Computed values

When Mg on Si's site next to interstitial C in 4H-SiC [P63mc] (on the quasi-cubic site of Si, net spin 1 μB at charge +1 and 0 μB at charge 0, in a metastable form at charge +1) is calculated with DD-r2SCAN (remark: such values missed their lab check), the vertical emission energy for radiative electron capture at charge state +1 is 2.72 eV, the vertical photoionisation energy for electron release from charge state 0 is 3.43 eV, the vertical emission energy for radiative capture of a hole by the defect in charge state 0 is 0.07 eV and the vertical optical ionization energy, hole to the valence band, initial charge state +1 is 0.78 eV.